First-principles data

rock-salt scandium nitride in Fm3̄m was studied in LAK, where its theoretical band gap equals 0.59 eV. Experimentally, it has a band gap of 0.9 eV.
BaSrHfTiO6 in Pmm2 was studied in r²SCAN+D3(BJ), where its volume equals 13.3 Å³/atom.
Within DFT (r2SCAN), V_O× (next to 1 Si) in ordered Sn₀.₇₅Si₀.₂₅O₂ in Cmmm (24-atom supercell) is found to have a theoretical widest gap near the Fermi level of 2.346 eV and a theoretical gap between filled and empty levels of 2.346 eV.
Within DFT-LDA, ordered Sn₀.₅Ge₀.₅Se₀.₂₅Te₀.₇₅ in Pm (remark: doubtful: the gap is so narrow that the bands may be crossed or inverted) is found to have a theoretical band gap of 0.08 eV.